Computed values

Task: estimate the DFT-HSE06 result for the (110) surface of La4YCu5 [P4/mmm] (5.0 Å film).
Answer: DOS near E$_{F}$ (about ±0.2 eV) 0.884 states/eV per atom

Q: What does N12 give for the (010) WTi$_{2}$ surface [P2$_{1}$/m] (d$_{slab}$ = 11.2 Å)?
A: The DOS near E$_{F}$ (about ±0.2 eV) is 1.414 states/eV per atom.

Task: estimate the DFT-PBEsol result for VCoPtPd [I-4m2] (remark: doubtful).
Answer: DOS near E$_{F}$ (about ±0.2 eV) 0.995 states/eV per atom, avg. Fermi velocity v$_{F}$ 2.568 10⁵ m/s, spin polarisation in the vicinity of the Fermi level -44.17 %, Hill shear modulus 91.86 GPa, Young's modulus (Voigt–Reuss–Hill average) 243.4 GPa and stiffness matrix element C11 282.8 GPa

Task: estimate the DFT-PBEsol result for the (010) AlAu$_{4}$ surface [Cmmm] (d$_{slab}$ = 14.6 Å).
Answer: DOS near E$_{F}$ (about ±0.2 eV) 0.354 states/eV per atom

Q: What does DFT-HSE06 give for CuAu-type IrNb?
A: The DOS near E$_{F}$ (about ±0.2 eV) is 0.652 states/eV per atom and the avg. Fermi velocity v$_{F}$ is 7.420 10⁵ m/s.

Task: estimate the HISS result for a thin film exposing the (100) face of Ni$_{5}$Pd$_{4}$Fe$_{4}$ (≈9-Å-thick layer with the outermost Fe substituted by Pt, indices in the ordered crystal's lattice basis) (remark: doubtful: the cells may be in different spin or electronic states, so their differences needn't come from the stated change).
Answer: DOS near E$_{F}$ (about ±0.2 eV) 0.187 states/eV per atom and spin polarisation in the vicinity of the Fermi level -9.24 %

Task: estimate the DFT-HSE06 result for Ta$_{2}$ZrC [Cmmm].
Answer: DOS near E$_{F}$ (about ±0.2 eV) 0.437 states/eV per atom and avg. Fermi velocity v$_{F}$ 4.774 10⁵ m/s

Q: What does r2SCAN+rVV10 give for the (10-10) surface of YCuPb [P63mc] (11.8 Å film)?
A: The DOS near E$_{F}$ (about ±0.2 eV) is 0.449 states/eV per atom.